First-principles data

With rev-vdW-DF2, we obtain for Ga in place of one Si atom 4.5 Å below the Si-terminated IrSi(011) surface (axes b < a < c) (remark: this method missed its lab check on pure metals) a Ga-on-Si defect formation energy E_f (chemical potentials: gas-phase GaH3 − 3/2 H2 for Ga, elemental solid for Si) of -0.61 eV. With RPBE on rescaled rev-vdW-DF2 geometries, we obtain for Mg substituting for one Mo atom at a depth of 5.0 Å in Si-terminated tetragonal MoSi2(112) (remark: the same calculation in rev-vdW-DF2 missed its lab check on pure metals) an energy to replace one molybdenum atom with magnesium using the elemental solids as reservoirs of 2.92 eV. With BEEF-vdW on rescaled rev-vdW-DF2 geometries, we obtain for a single ruthenium atom substituted into the rhodium lattice 4.0 Å beneath the (110) face (remark: the same calculation in rev-vdW-DF2 missed its lab check on pure metals) an energy to replace one rhodium atom with ruthenium using the elemental solids as reservoirs of 0.02 eV and an impurity segregation energy, E(this site) − E(same site type 5.2 Å deep) of -0.02 eV. With r2SCAN+rVV10 on rescaled rev-vdW-DF2 geometries, we obtain for Al_Ni in NiSi(111) (Ni/Si-terminated, site depth 1.7 Å) (shortest axis b, longest axis c) (remark: the same calculation in rev-vdW-DF2 missed its lab check on pure metals; metastable, as a structure with a displaced host atom lies lower) an E_f(Al_Ni) vs. solid Al and FM bulk Ni of 1.59 eV and an impurity segregation energy, E(this site) − E(same site type 4.0 Å deep) of -0.44 eV. Calculations on a single titanium atom substituted into the copper lattice 2.5 Å beneath the (110) face with RPBE on rescaled rev-vdW-DF2 geometries (remark: the same calculation in rev-vdW-DF2 missed its lab check on pure metals) yield an energy to replace one copper atom with titanium using the elemental solids as reservoirs of -0.01 eV and an impurity segregation energy, E(this site) − E(same site type 3.7 Å deep) of -0.27 eV. Calculations on Ga-substituted RuAl(100) (Al-terminated, one Al → Ga, site depth 5.8 Å) with RPBE on rescaled rev-vdW-DF2 geometries (remark: the same calculation in rev-vdW-DF2 missed its lab check on pure metals) yield a Ga-on-Al defect formation energy E_f (chemical potentials: gas-phase GaH3 − 3/2 H2 for Ga, elemental solid for Al) of -0.39 eV. Calculations on a single Pt_Ru defect on a site 2.3 Å under the stepped (10-15) surface of Ru with RPBE on rescaled rev-vdW-DF2 geometries (remark: the same calculation in rev-vdW-DF2 missed its lab check on pure metals) yield an energy to replace one ruthenium atom with platinum using the elemental solids as reservoirs of 0.20 eV and an impurity segregation energy, E(this site) − E(same site type 3.9 Å deep) of 0.21 eV. Calculations on C_Ti in TiSi2(111) (C54 phase, Si-terminated, site depth 1.0 Å) (lattice parameters a < b < c, C moves off the lattice site on relaxation) with rev-vdW-DF2 (remark: this method missed its lab check on pure metals; the clean surface is partly reconstructed) yield a ΔE for host + CH4(g) → host with C in place of one Ti + 2 H2(g) + Ti(s) of 4.21 eV. With RPBE on rescaled rev-vdW-DF2 geometries, we obtain for F in place of one Al atom in the top plane of the Al/Ir-terminated IrAl(110) surface (F relaxes off the site) (remark: the same calculation in rev-vdW-DF2 missed its lab check on pure metals) a ΔE for host + HF(g) → host with F replacing one Al + ½ H2(g) + Al(s) of 2.47 eV and an impurity segregation energy, E(this site) − E(same site type 4.4 Å deep) of -3.62 eV. With r2SCAN+rVV10 on rescaled rev-vdW-DF2 geometries, we obtain for P in place of one Nb atom 0.7 Å below the Si-terminated NbSi2(10-12) surface (P relaxes off the site) (remark: the same calculation in rev-vdW-DF2 missed its lab check on pure metals) a P-on-Nb defect formation energy E_f (chemical potentials: gas-phase PH3 − 3/2 H2 for P, elemental solid for Nb) of 1.73 eV. Calculations on the (111) face of molybdenum with one ruthenium atom incorporated substitutionally in its first atomic layer with BEEF-vdW on rescaled rev-vdW-DF2 geometries (remark: the same calculation in rev-vdW-DF2 missed its lab check on pure metals) yield an energy to replace one molybdenum atom with ruthenium using the elemental solids as reservoirs of -0.26 eV and an impurity segregation energy, E(this site) − E(same site type 5.2 Å deep) of -0.81 eV. With RPBE on rescaled rev-vdW-DF2 geometries, we obtain for Ru in place of one Pt atom 2.3 Å below the Pt(111) surface (remark: the same calculation in rev-vdW-DF2 missed its lab check on pure metals) an energy to replace one platinum atom with ruthenium using the elemental solids as reservoirs of 0.02 eV and an impurity segregation energy, E(this site) − E(same site type 4.6 Å deep) of 0.01 eV. With r2SCAN+rVV10 on rescaled rev-vdW-DF2 geometries, we obtain for W_Co in CoSi(100) (Co/Si-terminated, site depth 0.1 Å) (remark: the same calculation in rev-vdW-DF2 missed its lab check on pure metals; the slab may have a lower magnetic state; the clean slab may be magnetic) an E_f(W_Co) vs. solid W and FM bulk Co of 1.99 eV. Calculations on C_Rh in RhSi(011) (structure type MnP, Si termination, depth 0.8 Å) (b < a < c setting, C relaxes off-site) with BEEF-vdW on rescaled rev-vdW-DF2 geometries (remark: the same calculation in rev-vdW-DF2 missed its lab check on pure metals) yield a ΔE for host + CH4(g) → host with C in place of one Rh + 2 H2(g) + Rh(s) of 4.98 eV. Calculations on Cu occupying a single Ru vacancy in CsCl-type RuSi, 2.2 Å below the mixed Ru–Si termination of the (110) surface with RPBE on rescaled rev-vdW-DF2 geometries (remark: the same calculation in rev-vdW-DF2 missed its lab check on pure metals) yield an energy to replace one ruthenium atom with copper using the elemental solids as reservoirs of 1.65 eV and an impurity segregation energy, E(this site) − E(same site type 4.2 Å deep) of -0.52 eV. With rev-vdW-DF2, we obtain for N substituting for one Rh atom at a depth of 0.2 Å in Al/Rh-terminated RhAl(110) (relaxed N position: off-site) (remark: this method missed its lab check on pure metals; metastable, as the impurity lies lower away from the site) a N-on-Rh defect formation energy E_f (chemical potentials: gas-phase NH3 − 3/2 H2 for N, elemental solid for Rh) of 2.88 eV and an impurity segregation energy, E(this site) − E(same site type 4.3 Å deep) of -1.06 eV. With RPBE on rescaled rev-vdW-DF2 geometries, we obtain for F in place of one Si atom 4.5 Å below the Si-terminated CoSi2(111) surface (F relaxes off the site) (remark: the same calculation in rev-vdW-DF2 missed its lab check on pure metals; the thin clean slab is slightly more stable with its upper planes slid) a ΔE for host + HF(g) → host with F replacing one Si + ½ H2(g) + Si(s) of 2.93 eV and an impurity segregation energy, E(this site) − E(same site type 6.1 Å deep) of -0.14 eV. Calculations on O in place of one Pt atom 1.0 Å below the Si-terminated PtSi(011) surface (axes b < a < c, O relaxes off the site) with rev-vdW-DF2 (remark: this method missed its lab check on pure metals) yield an O_Pt defect formation energy with chemical potentials from gas-phase H2O minus H2 for O and the elemental solid for Pt of 0.42 eV and an impurity segregation energy, E(this site) − E(same site type 4.0 Å deep) of -0.67 eV. With BEEF-vdW on rescaled rev-vdW-DF2 geometries, we obtain for a single Si_Ir defect on a site 2.2 Å under the stepped (211) surface of Ir (remark: the same calculation in rev-vdW-DF2 missed its lab check on pure metals) an energy to replace one iridium atom with silicon using the elemental solids as reservoirs of -0.78 eV and an impurity segregation energy, E(this site) − E(same site type 4.6 Å deep) of -0.54 eV. Calculations on Sc in place of one Al atom in the top plane of the Al/Ni-terminated NiAl(110) surface with BEEF-vdW on rescaled rev-vdW-DF2 geometries (remark: the same calculation in rev-vdW-DF2 missed its lab check on pure metals) yield an energy to replace one aluminum atom with scandium using the elemental solids as reservoirs of -0.26 eV and an impurity segregation energy, E(this site) − E(same site type 4.2 Å deep) of -0.78 eV.